Simulation summary

r²SCAN+rVV10 predicts that F substituting for Cl in Sb$_{4}$O$_{5}$Cl$_{2}$ in P2$_{1}$/c, No. 14 (1-in-8 replacement) (remark: doubtful: it includes the strain energy of another functional's geometry) has a substitutional energy of -1.54 eV. r²SCAN+SOC gives Ta substituting for vanadium in V$_{2}$AlC MAX phase in P6$_{3}$/mmc, No. 194 (1-in-16 replacement) (remark: doubtful: it includes the strain energy of another functional's geometry) a substitutional energy of 0.25 eV. r2SCAN predicts that Fe substituting for Al (site 1 of 2) in D022 TaAl$_{3}$ (1-in-27 replacement) has a substitutional energy of 0.85 eV. HSE06 gives Pb substituting for Ga (site 2 of 2) in In$_{3}$Ga$_{2}$P$_{4}$As in Cm, No. 8 (1-in-6 replacement) (remark: doubtful: it includes the strain energy of another functional's geometry) a substitutional energy of 2.14 eV. r2SCAN predicts that Si substituting for As (site 2 of 4) in InGa2Al3As6 in R3 (1 in 24) has a substitutional energy of 2.24 eV. r²SCAN+D3(BJ)-ATM gives Cl substituting for S (site 2 of 2) in Cd$_{2}$Zn$_{2}$S$_{3}$Se in Fmm2, No. 42 (1-in-12 replacement) (remark: doubtful: it includes the strain energy of another functional's geometry) a substitutional energy of 1.22 eV. HSE06 predicts that Ge substituting for Si in MgRuRhSi in F$\bar{4}$3m, No. 216 (1-in-8 replacement) has a substitutional energy of 0.68 eV. PBEsol predicts that Ag substituting for Zn (next to 3 In and 6 Sc) in ScZnIn in P31m, No. 157 (1-in-9 replacement) has a substitutional energy of -0.03 eV. r2SCAN gives Sb substituting for Ge in Au$_{3}$Cu$_{2}$Ge in P4/mmm, No. 123 (1-in-4 replacement) (remark: doubtful) a substitutional energy of 0.04 eV. LDA predicts that Mg substituting for In (site 3 of 3) in Ba$_{2}$Ag$_{3}$In$_{4}$Ga in C222, No. 21 (1-in-12 replacement) (remark: doubtful: it includes the strain energy of another functional's geometry) has a substitutional energy of 0.43 eV. r2SCAN predicts that Se substituting for Sb (next to 3 Al, 1 In and 2 Sb) in In$_{2}$AlSb$_{3}$ in P1, No. 1 (1-in-18 replacement) (remark: doubtful: it includes the strain energy of another functional's geometry) has a substitutional energy of -0.65 eV. PBEsol predicts that Ga substituting for Si in GeSiCSn in Pmc2$_{1}$, No. 26 (1-in-8 replacement) has a substitutional energy of 0.46 eV. r2SCAN gives vanadium substituting for Ti in Ti$_{2}$Ru in I4/mmm, No. 139 (1-in-18 replacement) a substitutional energy of 0.21 eV. PBEsol gives Si substituting for Sb in Al$_{2}$AsSb in C2/m, No. 12 (1-in-18 replacement) a substitutional energy of 0.60 eV. LDA predicts that Se substituting for Sb (next to 1 Al and 3 In) in In$_{5}$AlAs$_{4}$Sb$_{2}$ in P1, No. 1 (1-in-4 replacement) (remark: doubtful: it includes the strain energy of another functional's geometry) has a substitutional energy of -0.44 eV. HSE06+D3(BJ) predicts that As substituting for S (site 2 of 8) in Hf$_{4}$ZrS$_{8}$Te$_{2}$ in P3m1, No. 156 (1-in-24 replacement) has a substitutional energy of 3.19 eV. r2SCAN gives Re substituting for Si in Ta2Si in I4/mcm (1 in 8) a substitutional energy of 2.03 eV. HSE06 predicts that P substituting for S in Ag2Al2STe3 in C2 (1 in 6) has a substitutional energy of 2.09 eV. PET-OMat-S (machine-learned potential) gives vanadium substituting for Mo (next to 2 Mo and 6 Ta) in Ta$_{3}$Mo$_{5}$ in P4/mmm, No. 123 (1-in-20 replacement) a substitutional energy of 0.21 eV. mBEEF gives Cl substituting for Se (next to 5 Ag and 1 Te) in Ag$_{4}$TeSe$_{5}$ in I4/m, No. 87 (1-in-15 replacement) (remark: doubtful: it includes the strain energy of another functional's geometry) a substitutional energy of -1.18 eV. PET-MAD-S 1.6 (machine-learned potential) predicts that Sn substituting for Zr (next to 6 Te) in Zr$_{3}$Se$_{2}$Te$_{4}$ in P$\bar{3}$m1, No. 164 (1-in-12 replacement) (remark: doubtful: it includes the strain energy of another functional's geometry) has a substitutional energy of 2.96 eV. HSE06 gives Be substituting for Ga in wurtzite GaN in P6$_{3}$mc, No. 186 (1-in-18 replacement) (remark: doubtful: it includes the strain energy of another functional's geometry) a substitutional energy of 1.80 eV. PET-OMat-S (machine-learned potential) predicts that Pb substituting for vanadium (6-fold site) in V$_{3}$B$_{2}$ in P4/mbm, No. 127 (1-in-18 replacement) has a substitutional energy of 6.68 eV. PBEsol predicts that Mg substituting for Ir in D019 WIr$_{3}$ (1-in-18 replacement) has a substitutional energy of 0.98 eV.